Calculated properties

Calculations on TiMoPd (P4/nmm) with rMS-RPBEl yield an average volume per atom of 16 Å³ per atom.